* Ti6Al7 (space group R-3m): DFT (r2SCAN) Bader volume averaged over Ti sites 14.0 Å3, Bader volume averaged over Al sites 17.8 Å3
* C$_{10}$H$_{12}$BrNO$_2$ (space group #4): r2SCAN+rVV10 electron effective mass along the a axis 3.8 m₀, m$_e$* along b 11 m₀
* KLi$_2$NpI$_6$ (space group #146): r2SCAN+rVV10 Np-site μ$_{spin}$ magnitude (incl. SOC) 3.73 μB, total spin magnetization with SOC 3.88 μB per formula unit
* Ca$_3$In$_2$O$_6$ (space group #26): r2SCAN shifted to the HSE06 gap n$_a$(589 nm) 1.97, n (E ∥ b, λ = 589 nm) 1.95, refractive index n$_c$ at 589 nm 1.94